With r2SCAN+rVV10, we obtain for Tl6MgCl8 (Fm-3m) a Tl 6s orbital occupancy per atom of 1.9, a band center ε_6s − E_VBM of occupied Tl states of -3.36 eV, a Tl 6p orbital occupancy per atom of 0.7, a Cl 3p orbital occupancy per atom of 5.5 and a band center ε_3p − E_VBM of occupied Cl states of -2.14 eV.
With r2SCAN+rVV10, we obtain for rhombohedral PbSnPoSe (R3m, rhombohedral) a lead electric field gradient (V_zz) of -0.92 ×10²¹ V/m², an EFG asymmetry (Pb) of 0.00, a tin electric field gradient (V_zz) of -0.65 ×10²¹ V/m², an EFG asymmetry (Sn) of 0.00, a polonium electric field gradient (V_zz) of 11.6 ×10²¹ V/m² and an EFG asymmetry (Po) of 0.00.
With DFT-r2SCAN, we obtain for hexagonal Mg6RuTe2 (P-62m, hexagonal) a spectral reflectance R(λ) at 450 nm of 45 %, a spectral reflectance R(λ) at 550 nm of 46 %, a spectral reflectance R(λ) at 633 nm of 46 % and a spectral reflectance R(λ) at 650 nm of 45 %.
With DFT-r2SCAN, we obtain for trigonal CaIn6Sn2 (P-3m1, trigonal) a d_NN(In–In) of 3.02 angstrom, an In–Sn nearest-neighbor distance of 3.02 angstrom and a Ca–In nearest-neighbor distance of 3.29 angstrom.